DFT results

Compound	Space group	Case	Functional	Remark	ΔE_sub [eV]
Ni3Bi2Se2	I213	Te substituting for Se, 1 in 8	optB88-vdW	doubtful: it includes the strain energy of another functional's geometry	0.54